DFT results

## LaYScTl9 (space group P3m1)
DFT-LDA results
remark: doubtful: it includes the strain energy of another functional's geometry
ΔH_mix relative to La2ScTl9 (P-3m1) and Y2ScTl9 (P-3m1): 1.553 meV/atom